First-principles data

When the reaction Ru(tmm)(CO)3 → Ru(tmm)(CO)2* + CO* (Ru(tmm)(CO)3 = tricarbonyl(trimethylenemethane)ruthenium) at a full inhibitor layer of trimethylamine (bound by NMe3 → C3H8N* + ½ H2; 3.2 per nm²) on clean Ru(0001) (1.57 nm² supercell) is calculated with rev-vdW-DF2//r²SCAN+rVV10 (remark: not checked against measurements; other bonds change too; the inhibitors move aside, over an unknown barrier), the reaction energy from the separated reactants to the adsorbed products is -1.47 eV. We ran rev-vdW-DF2 on the elementary step MoI* → Mo* + I* on Mo(110) in the presence of 8.0 preadsorbed O* per nm² (surface cell area 1.12 nm²) (remark: this method puts whole depositions too far uphill; the layer rearranges into a higher form than its reference, and a lower one may exist) and found that its reaction energy with each species adsorbed separately is 0.34 eV.